Cu3Pd2Y2 in C2/m, No. 12 | LDA | electronic DOS in a window of about ±0.2 eV centered on the Fermi energy 0.488 states/eV per atom
Au4PtSc5 in P4/mmm, No. 123, (101) facet, 13.2 Å thick film | PBEsol | electronic DOS in a window of about ±0.2 eV centered on the Fermi energy 0.759 states/eV per atom